orthorhombic Sr₃As₄ (Fdd2)
functional: r²SCAN+rVV10
ionisation energy of a hydrogen-like donor: 26.1 meV
effective donor Bohr radius a_D: 17.7 Å
static dielectric constant for point-charge screening: 15.5

spinel Ge₃N₄
functional: DFT-r2SCAN
ionisation energy of a hydrogen-like donor: 28.3 meV
effective donor Bohr radius a_D: 16.7 Å
static dielectric constant for point-charge screening: 15.0

tetragonal ZnS (P4₂/mnm)
functional: DFT-r2SCAN
ionisation energy of a hydrogen-like donor: 46.8 meV
effective donor Bohr radius a_D: 18.8 Å
static dielectric constant for point-charge screening: 8.2

cubic KBaZrTaO₆ (F4̄3m)
functional: DFT-r2SCAN
ionisation energy of a hydrogen-like donor: 3.3 meV
effective donor Bohr radius a_D: 32.2 Å
static dielectric constant for point-charge screening: 66.2